Simulation summary

Mg3GaBi2 [C2/m]
functional: r2SCAN+rVV10
shear modulus: 12.1 GPa
tensile modulus: 33.3 GPa
Poisson's ratio ν: 0.38
ρ: 6.41 g/cm³
hydrostatic bulk modulus: 44.7 GPa
universal anisotropy index A^U: 3.1

AuLaSnTe₃ [P2₁/m]
functional: r2SCAN+rVV10
shear modulus: 18.7 GPa
tensile modulus: 48.5 GPa
Poisson's ratio ν: 0.30
ρ: 7.44 g/cm³
hydrostatic bulk modulus: 37.3 GPa
universal anisotropy index A^U: 1.8

CoLaRu [Imma]
functional: r²SCAN
shear modulus: 32.4 GPa
tensile modulus: 87.7 GPa
Poisson's ratio ν: 0.35
ρ: 9.06 g/cm³
hydrostatic bulk modulus: 94.8 GPa
universal anisotropy index A^U: 0.33

As₂Pd₂Sr [P4/nmm]
functional: r²SCAN
shear modulus: 30.2 GPa
tensile modulus: 82.0 GPa
Poisson's ratio ν: 0.36
ρ: 7.48 g/cm³
hydrostatic bulk modulus: 95.5 GPa
universal anisotropy index A^U: 0.16